Calculations on Ca2AuP (Fm-3m) with LDA yield a shear modulus (Hill average) of 38.22 GPa, a Young's modulus (Hill average) of 96.54 GPa, an elastic constant C11 of 140.7 GPa, an elastic constant C12 of 31.53 GPa and an elastic constant C44 of 30.00 GPa.

Calculations on Ti5Fe (P4/mmm) with PET-OMat-S (machine-learned potential) yield a shear modulus (Hill average) of 48.69 GPa, a Young's modulus (Hill average) of 128.4 GPa, an elastic constant C11 of 215.8 GPa, an elastic constant C12 of 65.59 GPa, an elastic constant C13 of 82.80 GPa and an elastic constant C33 of 169.5 GPa.

With MACE-MPA-0 (machine-learned potential), we obtain for Ga₂Cu₄Pt₅Ni (No. 12) a shear modulus (Hill average) of 63.37 GPa, a Young's modulus (Hill average) of 170.1 GPa, a highest zone-centre vibration of the computed cell of 216.8 cm⁻¹, an energy of mixing from Ni3Cu2Ga and Pt3Cu2Ga in the Cmmm structure of -2.785 meV/atom, a Poisson's ratio (Hill average) of 0.342 and a longitudinal speed of sound in a polycrystal of 4.288 km/s.

Calculations on Mg6AlGa (P4/mmm) with PET-OMat-S (machine-learned potential) yield a shear modulus (Hill average) of 18.38 GPa, a Young's modulus (Hill average) of 46.75 GPa, an elastic constant C11 of 52.28 GPa, an elastic constant C12 of 26.20 GPa, an elastic constant C13 of 24.29 GPa and an elastic constant C33 of 53.51 GPa.

Calculations on HfBaN₂ (No. 129) with PET-OMAD-S (machine-learned potential) yield a shear modulus (Hill average) of 24.02 GPa, a Young's modulus (Hill average) of 67.08 GPa, an elastic constant C11 of 140.4 GPa, an elastic constant C12 of 134.7 GPa, an elastic constant C13 of 77.11 GPa and an elastic constant C33 of 133.0 GPa.

With PET-MAD-S 1.6 (machine-learned potential), we obtain for Ni₂LaPC (No. 63) a shear modulus (Hill average) of 70.43 GPa, a Young's modulus (Hill average) of 178.7 GPa, a Poisson's ratio (Hill average) of 0.269, a longitudinal speed of sound in a polycrystal of 5.622 km/s, a transverse speed of sound in a polycrystal of 3.162 km/s and an elastic Debye temperature of 433.5 K.

Calculations on BaPH (R3m) with PET-MAD-S 1.6 (machine-learned potential) yield a shear modulus (Hill average) of 21.70 GPa, a Young's modulus (Hill average) of 54.18 GPa, an elastic constant C11 of 67.19 GPa, an elastic constant C12 of 22.94 GPa, an elastic constant C13 of 23.45 GPa and an elastic constant C33 of 51.46 GPa.

Calculations on SnIn₃Rh₂ (No. 42) with MACE-MPA-0 (machine-learned potential) yield a shear modulus (Hill average) of 40.06 GPa, a Young's modulus (Hill average) of 102.8 GPa, a highest zone-centre vibration of the computed cell of 175.6 cm⁻¹, an energy of mixing from RhSn2 and RhIn2 in the I4/mcm structure of 10.19 meV/atom, a Poisson's ratio (Hill average) of 0.283 and a longitudinal speed of sound in a polycrystal of 3.808 km/s.

Calculations on In7P5As2 (R3m) with PBEsol yield a shear modulus (Hill average) of 30.18 GPa, a Young's modulus (Hill average) of 78.08 GPa, an elastic constant C11 of 109.8 GPa, an elastic constant C12 of 43.38 GPa, an elastic constant C13 of 35.95 GPa and an elastic constant C33 of 117.0 GPa.

Calculations on Pb₂RaBaF₈ (No. 123) with PET-MAD-S 1.6 (machine-learned potential) yield a shear modulus (Hill average) of 23.31 GPa, a Young's modulus (Hill average) of 62.49 GPa, a highest zone-centre vibration of the computed cell of 315.1 cm⁻¹, an energy of mixing from BaRa3F8 and BaPb3F8 in the Pm-3m structure of -8.574 meV/atom, a Poisson's ratio (Hill average) of 0.341 and a longitudinal speed of sound in a polycrystal of 3.778 km/s.

With LDA, we obtain for MgHfIrTl (F-43m) a shear modulus (Hill average) of 31.43 GPa, a Young's modulus (Hill average) of 88.60 GPa, an elastic constant C11 of 167.0 GPa, an elastic constant C12 of 160.6 GPa and an elastic constant C44 of 89.86 GPa.

Calculations on HgCd₂SeTe₂ (No. 8) with PBEsol yield a shear modulus (Hill average) of 14.25 GPa, a Young's modulus (Hill average) of 38.62 GPa, a Poisson's ratio (Hill average) of 0.355, a longitudinal speed of sound in a polycrystal of 3.117 km/s, a transverse speed of sound in a polycrystal of 1.477 km/s and an elastic Debye temperature of 155.5 K.